AsPO5 in P212121 (at 600 K) was studied in r²SCAN, where its wavenumber below which vibrational modes carry 50% of the heat current equals 90 cm⁻¹ and its wavenumber below which vibrational modes carry 90% of the heat current equals 235 cm⁻¹. Within HSE, AlCdAsSe in R3m is found to have a high-frequency dielectric constant of 7.19, a RI of 2.68, a birefringence of 0.060, a R (below Eg) of 0.209 and an electronic polarisability of 16.2 Å³ per formula unit. Al5MgY6 in Cmmm was studied in r²SCAN, where its superconducting Tc (mu* = 0.10) equals 0.00 K and its superconducting Tc (mu* = 0.16) equals 0.00 K. Holes in GaIrRuTi in F-43m was studied in r2SCAN with spin–orbit coupling (remark: The undoped crystal's own electrons and holes change the coefficient by 10 μV/K or more up to 10¹⁹ per cm³ at 300 K, up to 10²⁰ at 600 K and up to 10²⁰ at 900 K, and the second set's often at heavier doping and lower temperature too. Those values hang on the gap, and on giving electrons and holes the same relaxation time. HSE06 gives these bands a gap of 0.52 eV), where its thermoelectric power (TEP) at 300 K with doping of 1e+18 per cubic centimetre equals 25 μV K⁻¹, its thermoelectric power (TEP) at 300 K with doping of 1e+19 per cubic centimetre equals 87 μV K⁻¹ and its thermoelectric power (TEP) at 300 K with doping of 1e+20 per cubic centimetre equals 70 μV K⁻¹. CrNbO4 in C2/m was studied in r2SCAN+U and HSE06, where its εs equals 13.1. Experimentally, CrNbO4 (P42/mnm) has a static permittivity of 22 (ceramic, at 4 GHz). HgCu2SiTe3S in Cm was studied in r2SCAN+rVV10, where its F_vib(50 K) equals 27 meV per atom, its F_vib(100 K) equals 21 meV per atom, its F_vib(200 K) equals -4 meV per atom, its F_vib(298 K) equals -40 meV per atom, its F_vib(600 K) equals -193 meV per atom and its F_vib(1000 K) equals -455 meV per atom. Within r²SCAN, ScRbHBP2O9 in P-1 is found to have a cV(298 K) of 0.652 J g⁻¹ K⁻¹. Cu3Au-type Pt3Mg was studied in PBEsol with spin–orbit coupling, where its plasma frequency equals 5.5 eV, its square root of the mean-square Fermi velocity equals 0.40 ×10⁶ m/s, its logarithmic average phonon frequency ω_log equals 13 meV, its λ-weighted rms phonon frequency √⟨ω²⟩ equals 15 meV, its EPC constant λ × second moment of the phonon energy ⟨ω²⟩ equals 110 meV² and its λ-weighted median phonon energy equals 14 meV. Within r2SCAN+U, R-MnO2 (at a temperature of 600 K) is found to have a third-order anharmonic force in classically sampled thermal configurations as a percent of the harmonic force of 18, a percentage share of four-phonon interactions in the scattering of heat-conducting phonons of 5 and a wave-like tunneling share of κL in percent of 1. Within r²SCAN, rhombohedral ZnPrPO is found to have an average on-site IFC (Pr) of 186 N/m, an average on-site IFC (Zn) of 86 N/m, an average on-site IFC (P) of 143 N/m and an average on-site IFC (O) of 140 N/m. Within r²SCAN, Cu2(PO4)F in C2/c is found to have a percent a-axis strain at 1% volumetric strain of 0.27, a percentage b-axis strain at 1% volumetric strain of 0.25 and a percent expansion of the c axis for 1% volume expansion of 0.43. Within r²SCAN, Sn2Al2Sr3 in Immm is found to have a plasma frequency along the a axis of 2.8 eV, a plasma frequency along the b axis of 2.7 eV and a plasma energy along the c axis of 0.91 eV. InBaO3 in Pm-3m was studied in r²SCAN, where its NN In–O separation equals 2.12 Å and its NN Ba–O separation equals 2.99 Å. YPSe4 in P-1 was studied in r2SCAN+rVV10 (remark: without LO-TO splitting), where its top zone-centre optical mode equals 472 cm⁻¹. α-Mo3Bi2O12 was studied in r²SCAN, where its band center of the strongest IR absorption equals 544 cm⁻¹, its IIR of the strongest band equals 3407 km/mol, its sum of IR intensities equals 20455 km/mol and its highest LO frequency of the IR-active modes equals 981 cm⁻¹. Within r²SCAN, GaSc3O6 in R-3 (at a temperature of 300 K) is found to have a lattice thermal conductivity along the a axis of 13 W m⁻¹ K⁻¹, a κL,b of 13 W m⁻¹ K⁻¹ and a lattice thermal conductivity along the c axis of 12 W m⁻¹ K⁻¹.